Pt₅SiSb (P4/mmm, tetragonal), relaxed using the r2SCAN functional by r²SCAN+SOC + Boltzmann transport with a constant mean free path (remark: the same calculation in r2SCAN missed its lab check) → normal Hall coefficient at 295 K (low field along a, negative for n-type conduction) -4.14 ×10⁻¹⁰ m³/C, low-field ordinary RH (295 K, H ∥ c) 0.302 ×10⁻¹⁰ m³/C, low-field ordinary Hall constant at 295 K, averaged over field directions (positive if hole-like) -2.66 ×10⁻¹⁰ m³/C
N-for-O substitution in amorphous In-Ga oxide with 3 In to every 1 Ga by r²SCAN (remark: a learned potential made the glass; not checked against measurements, and a related check on crystals missed; the sites that gave a value needn't be typical) → σ(ΔE_rxn) over sites for filling V_O from ½N₂ (q = 0 → -1, EF = EC) 0.39 eV